Within GGA-PBEsol, AsNO (space group I2_12_12_1) is found to have a Debye temperature derived from elastic moduli of 342.1 K. Within MACE-MPA-0 (machine-learned potential), Ac4N2O2BrCl (space group Cm) is found to have a Debye temperature derived from elastic moduli of 214.5 K. CsKPdH2 (space group I4mm) was studied in GGA-PBEsol, where its Debye temperature derived from elastic moduli equals 142.0 K. CuNiP (space group F-43m) was studied in SOGGA, where its Debye temperature derived from elastic moduli equals 439.2 K.